First-principles data

HSE03 gives Ge3Te4 in R-3m (remark: doubtful) an average DOS within approximately ±0.2 eV of the Fermi level of 0.610 states/eV per atom. mBJ gives ordered Cd0.75Hg0.25S0.25Te0.75 in Pm a calculated min. direct gap of 1.137 eV. rVV10 predicts that MoN2F4 in P-1 (-1.6% [100] uniaxial strain) (remark: without LO-TO splitting) has an ω_max(Γ) of 2321 1/cm. HSE06 gives Hf2TiSnC4 in P3m1 (remark: doubtful: the k-points may have missed a band edge, or a crossing of bands) a calculated energy band gap of 1.75 eV. MS1 predicts that TiPd2Sn in I4/mmm has a formation energy per atom of -0.73 eV per atom. r²SCAN gives Cs2TiF6 in P-3m1 (remark: without LO-TO splitting) an ω_max(Γ) of 588 1/cm. SevenNet-0 (machine-learned potential) predicts that Mn3CuN in P-4m2 (remark: doubtful) has a maximum phonon frequency at Γ (simulation cell) of 541.4 1/cm. HSE06 predicts that Pt3Mg in Pm-3m (remark: doubtful) has an average DOS within approximately ±0.2 eV of the Fermi level of 0.746 states/eV per atom and a Fermi velocity averaged over the Fermi surface of 4.925 10⁵ m/s.